First-principles data

According to r2SCAN+rVV10, the (10-14) surface of NaSmSe2 (R-3m) (remark: about 1.7 eV less on a face of like energy; 4f levels left out) has a semi-local DFT electron affinity (EA) of 3.17 eV and an ionization potential (semilocal DFT) of 5.27 eV.

According to a fit to the RPA's screening (on r2SCAN's bands), LiScSiO4 (Pnma) has a range-separation parameter μ of 1.42 Å⁻¹.

According to RPBE, the (11-22) surface plane of palladium sulfide (Pd6S) (P-31c, trigonal) has a work function of 4.7 eV.

At the r2SCANh level, lanthanum indium aluminum phosphide (LaIn7Al24P32) (P-43m, cubic) shows a ΔH_f of -0.7 eV/atom.

According to r2SCAN, a P interstitial in iridium silicide (Ir3Si2) (P-3m1, trigonal) has a difference in total cell magnetic moment (with minus without one interstitial P atom) of 0.00 μ_B.

According to r2SCAN+rVV10, Sr5Nb3O12F (P6_3/m, hexagonal) has a volume per atom of 16 Å^3/atom.

According to r2SCAN, NbW8 intermetallic (I4/mmm, tetragonal) has a volume per atom of 16 Å^3/atom.

At the r2SCAN+rVV10 level, thallium magnesium chloride (Tl2MgCl8) (C2/m, monoclinic) shows a density ρ of 4.12 g cm⁻³, an energy relative to competing phases of 18 meV/atom and a cohesive energy per atom of 2.82 eV/atom.

According to HSE06, Tl4GeS4 (Cc, monoclinic) has a calculated bandgap energy of 2.4 eV. In experiments on Tl4GeS4 (phase not stated), the band gap is 2.1 eV.

At the r2SCAN level, the (100) surface of Sm3GaC (Pnma) shows a surface formation energy of 1.1 J m⁻².

At the HSE06 level, Rb2Ga2B2P4O16(OH)2 (P1, triclinic) shows a calculated E_g^dir of 7.00 eV.

According to r2SCAN, copper antimonide (Cu11Sb3) (Amm2, orthorhombic) has a modulus of rigidity (G) of 38 GPa and an elastic modulus (E) of 102 GPa.

At the r2SCAN level, yttrium gallium telluride (Y3GaTe2) (Immm, orthorhombic) shows a compression modulus of 60 GPa.

At the r2SCAN+rVV10 level, lanthanum gallium selenide (LaGaSe2) (Pm, monoclinic) shows a volume per atom of 25 Å^3/atom.

According to r2SCAN, the (10-11) surface plane of scandium titanium boride (Sc17TiB36) (R-3m, rhombohedral) has a surface formation energy of 2.9 J m⁻².

According to r2SCAN+rVV10, Ca2Ga3Ge (P3m1) has a compression modulus of 56 GPa.